Na4VO4F (space group No. 9) by PBE → cell volume per atom 16 Å³ per atom
barium lanthanum cobalt oxide Ba2La2Co4O11 (space group No. 123) by r²SCAN → cell volume per atom 13 Å³ per atom